Ag2GeSiTe4 (Fmm2), electrons / r2SCAN+SOC (remark: The undoped crystal's own electrons and holes change the coefficient by 10 μV/K or more up to 10¹⁸ per cm³ at 300 K, up to 10¹⁹ at 600 K and up to 10¹⁹ at 900 K, and the second set's often at heavier doping and lower temperature too. Those values hang on the gap, and on giving electrons and holes the same relaxation time. r2SCAN usually makes a gap too narrow. HSE06 gives these bands a gap of 0.41 eV) / S (300 K, doping 1e+18 cm⁻³): -167 uV/K / S (300 K, doping 1e+19 cm⁻³): -139 uV/K / S (300 K, doping 1e+20 cm⁻³): -45 uV/K